compound & symmetry & method & average distance from the Be site to its 4 nearest neighbors [Å] \\
\hline
Zn$_2$Be$_2$STe$_3$ & #8 & DFT (PBEsol) & 2.367 \\
CdBe3Te4 & Cm & DFT (PBEsol) & 2.476 \\